Computed values

Formula	Space group	Case	Functional	Calculated band gap [eV]
WNbC	P-3m1	-	DFT-r2SCAN	0.00
InSiO3	P-31m	-	DFT-r2SCAN	2.46
Fe3WSi2	P4/mmm	+0.75% uniaxial deformation along [100]	DFT-HSE06	0.00
ZrHfS3Se	Pm	-1% uniaxial deformation along [001]	r²SCAN+D3(BJ)	1.04